First-principles data

crystal	case	functional	remark	smallest pseudocubic lattice constant [angstrom]	median of the three pseudocubic lattice parameters [angstrom]	longest edge of the pseudocubic cell [angstrom]
t-HfO2:Ba (P42/nmc) with 3.12% Ba on the cation sublattice and 1.56% charge-compensating V_O on the O sublattice	epitaxial constraint: polar phase (001), biaxial strain -1%, orientation of lowest energy for this phase, 1 SQS, Hf31BaO63	PBEsol	not checked against measurements; the tetragonal cell is distorted, and is tetragonal only on average	4.970	5.128	5.196
antipolar orthorhombic (Pbca) ZrO2 with Er on 6.25% of the cation sites and compensating vacancies on 1.56% of the O sites	stress-free, one quasi-random Zr30Er2O63 cell	r2SCAN+rVV10	not checked against measurements	5.047	5.111	5.270
antipolar orthorhombic (Pbca) HfO2 with Gd on 12.5% of the cation sites and Nb on 12.5% of the cation sites	stress-free, one quasi-random Hf24Gd4Nb4O64 cell	r2SCAN+rVV10	not checked against measurements	5.024	5.083	5.243
tetragonal (P42/nmc) ZrO2 with La on 6.25% of the cation sites and Nb on 6.25% of the cation sites	clamped to the polar phase's (001) plane at 0% biaxial strain, in its own lowest orientation, one quasi-random Zr28La2Nb2O64 cell	r2SCAN+rVV10	not checked against measurements	5.097	5.119	5.293
monoclinic (P21/c) ZrO2 with Sc on 6.25% of the cation sites and compensating vacancies on 1.56% of the O sites	clamped to the polar phase's (111) plane at 0% biaxial strain, in its own lowest orientation, one quasi-random Zr30Sc2O63 cell	r2SCAN	not checked against measurements; the monoclinic phase is strongly distorted	5.104	5.202	5.418
t-ZrO2:Sr (P42/nmc) with 3.12% Sr on the cation sublattice and 1.56% charge-compensating V_O on the O sublattice	epitaxial constraint: polar phase (001), biaxial strain -2%, orientation of lowest energy for this phase, 1 SQS, Zr31SrO63	PBEsol	not checked against measurements	4.954	5.161	5.202
Hf0.5Zr0.5O2:Ga,F (P21/c monoclinic) with 3.12% cation-site Ga and 1.56% anion-site F	no applied stress, one SQS realization with cell contents Zr16Hf15GaO63F	r2SCAN	not checked against measurements	5.133	5.189	5.323
gallium and niobium co-doped Hf0.5Zr0.5O2, monoclinic P21/c polymorph, 12.5% and 12.5% of cation sites respectively	no applied stress, one SQS realization with cell contents Hf12Zr12Ga4Nb4O64	HSE06	not checked against measurements	5.085	5.097	5.322
antipolar Pbca phase of HfO2 with 3.12% Si substitution on the cation sublattice	no applied stress, one SQS realization with cell contents Hf31SiO64	r2SCAN+rVV10	not checked against measurements	4.980	5.045	5.203
antipolar orthorhombic (Pbca) Hf0.5Zr0.5O2 with Sb on 12.5% of the cation sites and compensating vacancies on 3.12% of the O sites	stress-free, one quasi-random Hf14Zr14Sb4O62 cell	LDA	not checked against measurements	5.020	5.069	5.203
monoclinic (P21/c) ZrO2 with Si on 12.5% of the cation sites, with the dopants clustered on neighbouring sites	stress-free, Zr28Si4O64 cell	PBEsol	not checked against measurements; the monoclinic phase is strongly distorted	5.086	5.106	5.357
antipolar orthorhombic (Pbca) Hf0.5Zr0.5O2 with Ge on 6.25% of the cation sites	stress-free, one quasi-random Hf15Zr15Ge2O64 cell	r2SCAN	not checked against measurements	5.019	5.066	5.218
Gd-substituted Pbca Hf0.5Zr0.5O2 (antipolar orthorhombic), Gd/(all cations) = 6.25%, compensating O vacancy site fraction = 1.56%	epitaxial constraint: polar phase (001), biaxial strain -2%, orientation of lowest energy for this phase, 1 SQS, Hf15Zr15Gd2O63	r2SCAN+rVV10	not checked against measurements	4.957	5.163	5.268
Mg-doped monoclinic ZrO2 (P21/c) with Mg on 3.12% of cation sites and charge-compensating vacancies on 1.56% of O sites	epitaxial constraint: polar phase (111), biaxial strain -1%, orientation of lowest energy for this phase, 1 SQS, Zr31MgO63	r2SCAN+rVV10	not checked against measurements; the monoclinic phase is strongly distorted	5.090	5.160	5.346
silicon and cerium co-doped HfO2, monoclinic P21/c polymorph, 6.25% and 6.25% of cation sites respectively	no applied stress, one SQS realization with cell contents Hf28Si2Ce2O64	r2SCAN+rVV10	not checked against measurements	5.115	5.118	5.358
polar orthorhombic (Pca21) Hf0.5Zr0.5O2 with Ca on 3.12% of the cation sites and compensating vacancies on 1.56% of the O sites	clamped to the polar phase's (001) plane at -1% biaxial strain, in its own lowest orientation, one quasi-random Zr16Hf15CaO63 cell	LDA	not checked against measurements	4.951	5.071	5.147
t-Hf0.5Zr0.5O2:Sr (P42/nmc) with 3.12% Sr on the cation sublattice and 1.56% charge-compensating V_O on the O sublattice	epitaxial constraint: polar phase (111), biaxial strain +1%, orientation of lowest energy for this phase, 1 SQS, Zr16Hf15SrO63	LDA	not checked against measurements; the tetragonal cell is distorted, and is tetragonal only on average	5.048	5.048	5.135
monoclinic (P21/c) HfO2 with Sc on 12.5% of the cation sites and compensating vacancies on 3.12% of the O sites	stress-free, one quasi-random Hf28Sc4O62 cell	PBEsol	not checked against measurements	5.114	5.158	5.269
Ge-doped m-ZrO2 (P21/c), 6.25 cat% Ge	no applied stress, one SQS realization with cell contents Zr30Ge2O64	LDA	not checked against measurements	5.073	5.129	5.270
Si-doped tetragonal ZrO2 (P42/nmc) with 6.25% of the cation sites substituted	epitaxial constraint: polar phase (001), biaxial strain -3%, orientation of lowest energy for this phase, 1 SQS, Zr30Si2O64	r2SCAN+rVV10	not checked against measurements; the tetragonal cell is distorted, and is tetragonal only on average	4.897	5.147	5.272
monoclinic (P21/c) Hf0.5Zr0.5O2 with Sr on 6.25% of the cation sites and compensating vacancies on 3.12% of the O sites	stress-free, one quasi-random Hf15Zr15Sr2O62 cell	LDA	not checked against measurements	5.072	5.196	5.240
Mg-doped monoclinic HfO2 (P21/c) with Mg on 3.12% of cation sites and charge-compensating vacancies on 1.56% of O sites	epitaxial constraint: polar phase (111), biaxial strain +2%, orientation of lowest energy for this phase, 1 SQS, Hf31MgO63	PBEsol	not checked against measurements	4.934	5.092	5.299
tetragonal (P42/nmc) Hf0.5Zr0.5O2 with Y on 12.5% of the cation sites, Ti on 6.25% of the cation sites and compensating vacancies on 3.12% of the O sites	stress-free, one quasi-random Hf13Zr13Y4Ti2O62 cell	LDA	not checked against measurements; the tetragonal cell is distorted, and is tetragonal only on average	5.042	5.061	5.099
Te-doped tetragonal Hf0.5Zr0.5O2 (P42/nmc) with 6.25% of the cation sites substituted	no applied stress, one SQS realization with cell contents Hf15Zr15Te2O64	LDA	not checked against measurements	5.036	5.039	5.125